Calculated properties

Al4GaInP6 (space group P3m1) by DFT-LDA → electron effective mass m* 0.34 m_0
anti-Th3P4-type La4Sb3, neutral vacant La site, lanthanum-rich, 28 atoms/cell by GGA-PBE → ΔE_f 1.72 eV
AlIn2P3 (space group Cc), (0 1 0) slab, film thickness 12.2 Å by GGA-PBEsol → surface formation energy 0.83 J/m2
indium(II) telluride (space group P63/mmc), 2D form, 2-layer-thick film by PBE+D2 → electron affinity (EA) 4.11 eV
NiCoB2 (space group Amm2), neutral vacant Co site, 24 atoms/cell by GGA-PBE → mean radial shift ⟨Δr⟩ of the defect's first neighbours (negative if inward) 0.020 Å, largest displacement magnitude among host-lattice atoms 0.119 Å
Si2CN4 (space group Aea2), (1 0 0) slab, film thickness 11.0 Å by GGA-PBE → electron affinity (EA) 2.70 eV
SnGeSi4 (space group Imm2), (0 1 0) slab, slab thickness 8.1 Å, H-passivated by PW91 → electron affinity (EA) 3.62 eV
PtSSe, P substituting for S in a sheet, 1 in 12 by GGA-PBEsol → lattice constant a 3.622 Å, z_max − z_min of the atomic positions 2.571 Å, mean distance between the dopant and its 3 nearest neighbours 2.342 Å, per-atom area change ΔA/A_0 0.450 %
ordered Sb2Se1.5Te1.5 (space group P1), Bi incorporated on the Te sublattice (site 3 of 3), 1/9 substitution by PBE+D3(BJ) → lattice constant a 4.142 Å, cell parameter along the b axis 7.161 Å, c-axis lattice parameter 9.944 Å, mean distance between the dopant and its 6 nearest neighbours 3.092 Å, change in average atomic volume -0.659 %
AlGaPSb (space group R3m), O incorporated on the P sublattice, 1/7 substitution by DFT-LDA (remark: doubtful: it includes the strain energy of another functional's geometry) → energy of substitution -1.27 eV
TiHfSe2Te2 (space group P2/m), I incorporated on the Se sublattice, 1/8 substitution by PBE+D3(BJ) → density of states within about 0.4 eV of the Fermi energy 0.368 states/eV per atom
ordered Al0.75Ga0.25Te, 2D form by r2SCAN meta-GGA → heat of formation -0.40 eV atom⁻¹